- InB2P2Sb (#156), in the unit cell of GaB2P2Sb: r²SCAN average nearest-neighbor distance ⟨d_NN⟩ 2.106 Å, average nearest-neighbor distance at the 4-coordinate In site 2.390 Å
- intermetallic Zn3PdAg (#15), in the unit cell of Ni3PdAg: r²SCAN average nearest-neighbor distance ⟨d_NN⟩ 2.556 Å, average nearest-neighbor distance at the 12-coordinate Zn site 2.633 Å
- intermetallic V5Pt (#12), in the unit cell of Ta5Pt: r²SCAN average nearest-neighbor distance ⟨d_NN⟩ 2.794 Å, avg. 1NN shell distance (V site) 2.993 Å
- VTa3CN3 (#156), in the unit cell of VW3CN3: PBEsol average nearest-neighbor distance ⟨d_NN⟩ 2.135 Å, average nearest-neighbor distance at the 6-coordinate Ta site 2.177 Å
- COSe (#160), in the unit cell of COS: HSE06+D3 average nearest-neighbor distance ⟨d_NN⟩ 1.339 Å, avg. 1NN shell distance (Se site) 1.700 Å
- intermetallic Ni2CuGa (#123), under +2.25% shear between [110] and [001]: r²SCAN average nearest-neighbor distance ⟨d_NN⟩ 2.469 Å, shortest Ga–neighbor distance in the first coordination shell 2.469 Å, d_max from Ga to its first coordination shell 2.594 Å
- HgZn5S4Te2 (R3), +4.5% shear strain between [11-20] and [0001]: HSE06 average nearest-neighbor distance ⟨d_NN⟩ 2.415 Å, shortest Zn–neighbor distance in the first coordination shell 2.325 Å, d_max from Zn to its first coordination shell 2.668 Å
- Mo3S3Se2Te (#156), +1.6% uniaxial deformation along [1-100], cell otherwise fixed: r2SCAN+D3(BJ) average nearest-neighbor distance ⟨d_NN⟩ 2.484 Å, shortest S–neighbor distance in the first coordination shell 2.408 Å, d_max from S to its first coordination shell 2.442 Å
- SnGe2S5Te (#1), in the unit cell of Hf2SnS5Te: r2SCAN+D3(BJ) average nearest-neighbor distance ⟨d_NN⟩ 2.499 Å, average nearest-neighbor distance at the 5-coordinate Ge site 2.485 Å
- HfWGe2Si2 (#99), in the unit cell of NbWGe2Si2: r²SCAN average nearest-neighbor distance ⟨d_NN⟩ 2.609 Å, average nearest-neighbor distance at the 10-coordinate Hf site 2.769 Å
- In2CuO4 (indium copper oxide) (#130), in the unit cell of Bi2CuO4: r²SCAN average nearest-neighbor distance ⟨d_NN⟩ 2.026 Å, average nearest-neighbor distance at the 4-coordinate In site 2.147 Å
- CaMgSe2 (calcium magnesium selenide) (#63), in the unit cell of CaMgS2: HSE06 average nearest-neighbor distance ⟨d_NN⟩ 2.550 Å, avg. 1NN shell distance (Se site) 2.722 Å
- Ga4B3P7 (R3m), on the lattice of Ga4B3As7: r²SCAN average nearest-neighbor distance ⟨d_NN⟩ 2.192 Å, avg. 1NN shell distance (P site) 2.283 Å
- MnRe3Ga4Si4 (manganese rhenium gallium silicide) (#107), +3% uniaxial deformation along [110], cell otherwise fixed: r²SCAN average nearest-neighbor distance ⟨d_NN⟩ 2.542 Å, shortest Ga–neighbor distance in the first coordination shell 2.579 Å, d_max from Ga to its first coordination shell 3.255 Å
- In3Ga3Al2As8 (indium gallium aluminum arsenide) (#160), in the unit cell of In3Ga3Al2Sb8: r²SCAN average nearest-neighbor distance ⟨d_NN⟩ 2.679 Å, average nearest-neighbor distance at the 4-coordinate As site 2.731 Å
- KMgCuS2 (potassium magnesium copper sulfide) (#13), under +3% shear between [001] and [010]: r²SCAN average nearest-neighbor distance ⟨d_NN⟩ 2.425 Å, shortest Cu–neighbor distance in the first coordination shell 2.133 Å, d_max from Cu to its first coordination shell 2.135 Å
- CaCdCu4O6 (calcium cadmium copper oxide) (#25), (100) plane strained biaxially by -1.5%: r²SCAN (remark: doubtful: two programs disagree under PBEsol) average nearest-neighbor distance ⟨d_NN⟩ 1.926 Å, shortest Cu–neighbor distance in the first coordination shell 1.855 Å
- SnAs4Se7 (#164), in the unit cell of SnSb4Se7: r2SCAN+rVV10 average nearest-neighbor distance ⟨d_NN⟩ 2.772 Å, average nearest-neighbor distance at the 6-coordinate As site 2.799 Å
- CdZnS2 (cadmium zinc sulfide) (#31), in the unit cell of HgZnS2: HSE06 average nearest-neighbor distance ⟨d_NN⟩ 2.400 Å, average nearest-neighbor distance at the 4-coordinate Cd site 2.539 Å
- Ge3Si (#51), +3% biaxial strain parallel to (010), zero out-of-plane strain: r²SCAN average nearest-neighbor distance ⟨d_NN⟩ 2.460 Å, shortest Si–neighbor distance in the first coordination shell 2.442 Å, d_max from Si to its first coordination shell 2.473 Å
- Mg3TaN3 (magnesium tantalum nitride) (#63), +2% biaxial strain parallel to (100), zero out-of-plane strain: r²SCAN average nearest-neighbor distance ⟨d_NN⟩ 2.030 Å, shortest N–neighbor distance in the first coordination shell 1.923 Å, d_max from N to its first coordination shell 2.588 Å
- intermetallic TaAu (#123), in the unit cell of TaPt: r²SCAN average nearest-neighbor distance ⟨d_NN⟩ 2.803 Å, average nearest-neighbor distance at the 12-coordinate Au site 2.836 Å
- Fe2BiSbO8 (#71), ε_[100] = +2.4%, uniaxial: HSE06 (remark: doubtful: two programs disagree under PBEsol) average nearest-neighbor distance ⟨d_NN⟩ 2.006 Å, shortest Fe–neighbor distance in the first coordination shell 2.024 Å, d_max from Fe to its first coordination shell 2.033 Å
- Zr3N2 (zirconium nitride) (#166), +2.4% uniaxial deformation along [1-100], cell otherwise fixed: r²SCAN average nearest-neighbor distance ⟨d_NN⟩ 2.300 Å, shortest N–neighbor distance in the first coordination shell 2.300 Å, d_max from N to its first coordination shell 2.347 Å